Computed values

As measured, CsSnS3 (P-1) has a band gap of 2.44 eV (triclinic). CsSnS$_{3}$ (space group P$\bar{1}$) was studied in DD-RSH-CAM, where its theoretical band gap E$_{g}$ equals 3.6 eV.
Within HSEsol+SOC, Pd$_{3}$Ag (space group Pmm2) is found to have a theoretical band gap E$_{g}$ of 0.0 eV.
RbSnH (space group Ama2) (cell parameters taken from KSnH) was studied in r²SCAN, where its theoretical band gap E$_{g}$ equals 0.8 eV.
Within HSE06, SrGaB2S5O (space group P1) is found to have a theoretical band gap E$_{g}$ of 0.0 eV.
MgAu$_{2}$S$_{4}$ (space group I4$_{1}$/a) was studied in LDA, where its theoretical band gap E$_{g}$ equals 0.6 eV.
Within AM05, Ti$_{2}$SeS (space group Imma) (cell parameters taken from Zr$_{2}$SeS) is found to have a theoretical band gap E$_{g}$ of 0.0 eV.
Within HSE06+D3(BJ), Pt$_{3}$TeS$_{5}$ (space group Cm) (uniaxial strain ∥ [010]: -1.5%) (remark: doubtful: the gap is so narrow that the bands may be crossed or inverted) is found to have a theoretical band gap E$_{g}$ of 0.1 eV.
Within HSE06, RbTaF$_{3}$ (space group Pm$\bar{3}$m) ((001) plane strained biaxially by -1.5%) is found to have a theoretical band gap E$_{g}$ of 0.0 eV.